Computed values

One He atom in a-SiO2 (bottleneck of one cell, ring = 9 Si + 9 O, d(bottleneck center–nearest atom) = 2.63 Å in the unperturbed host, guest–host d_min = 2.66 Å for He···O) was studied in r2SCAN+rVV10 (remark: a learned potential made the glass), where its jump distance equals 3.9 Å, its largest net host-atom displacement for the hop across the barrier equals 0.0 Å, its ETS − E(shallower site) for that single hop at coarser settings equals 0.03 eV and its single-hop migration barrier from the deeper site (coarser settings) equals 0.05 eV.
One H2O molecule in organosilicate glass (SiCOH) with two methyl groups to three Si (modelled as Si27C18O45H54) (at one cell's bottleneck, centred 1.61 Å from the nearest atom of the undisturbed glass, closest contact H to O 2.07 Å) was studied in r2SCAN+rVV10 (remark: the glass is a bond-switching model; a lower path may be missing), where its jump distance equals 2.7 Å, its largest net host-atom displacement for the hop across the barrier equals 0.7 Å, its ETS − E(shallower site) for that single hop at coarser settings equals 0.04 eV and its single-hop migration barrier from the deeper site (coarser settings) equals 0.15 eV.